- Pt replacing Si near the interface of SiO2 on Si(001), 3.6 Å into the Si from interface 1: HSE06 (remark: one site in one model) transition level above valence band of Si (0/-1) 0.83 eV
- interstitial H near the interface of HfO2/SiO2 on Si(110), 0.1 Å into the Si from interface 1, the upper (110) face of Si against SiO2, bonded to 1 O at charge +1, bonded to 1 Si at charge -1: HISS (remark: one site in one model; a metastable level in HSE06; its rebonding leaves an atom further out short of a bond; its depth differs with its charge; the same calculation in HSE06 missed its lab check) transition level above valence band of Si (+1/0) 1.34 eV